Calculated properties

Formula  Space group  measured  Theory  Remark  Computed energy band gap [eV]
Br2 C1 Nd2  P-3m1  -  r2SCAN+rVV10  4f levels left out  0.73
W2Se3S  P-6m2  -  HSE06 hybrid DFT  -  1.23
Hg3 O4 S1  C2  -  HSE06 hybrid DFT  -  2.31
Hf3 Re1 Sb2 Zr3  P-62m  -  r2SCAN meta-GGA  -  0.00
Cl2 Te3  P21/c  band gap 1.35 eV (single crystal, electrical conductivity vs temperature)  G0W0 with spin-orbit coupling  -  2.01
Zn2AsPSe6  P31m  -  HSE06 hybrid DFT  -  1.49
As2 B1 Cs3  C2/c  As2 B1 Cs3 (monoclinic): band gap 1.8 eV (single crystal)  HSE06 hybrid DFT  -  2.29
NaLiO  P63/mmc  -  r2SCAN meta-GGA  -  3.93
Ge1 Mg1 O4 Pd1  Imma  -  HSE06 hybrid DFT  -  2.21
KCa4(BO3)3  Ama2  -  HSE06 hybrid DFT  -  6.49
Ag2 Ca4 Pt2 Zr1  I4/mmm  -  DFT (PBEsol)  -  0.00
LiBaH3  Pm-3m  -  HSE06 hybrid DFT  -  3.26
Na5 O16 W4 Y1  I41/a  -  r2SCAN meta-GGA  -  4.63
O12 Rb2 Te1 W3  P31c  -  HSE06 hybrid DFT  -  4.12
As2 Cu3 K3  R-3m  -  HSE06 hybrid DFT  -  2.06
InBF4  F-43m  -  HSE06 hybrid DFT  -  5.69